Simulation summary

We ran r²SCAN+rVV10 with PBEsol's Born charges and ε∞ on perovskite KNbO3 ((110) film at +2% biaxial strain, space group Cm, pseudocubic axes a ≤ b, single domain at 0 K and fixed strain) (remark: this method missed its lab check; functionals give different space groups; the cell is polar, so this may be a frozen ferroelectric's response; one mode may be slightly unstable; r2SCAN+rVV10 missed a lab check of how strain shifts anatase's soft mode) and found that its polarization induced by 1 MV/cm (normal to the film, in the softer sense) is 3.68 μC/cm² and its energy density stored at 1 MV/cm (normal to the film, in the softer sense) is 1.86 J/cm³.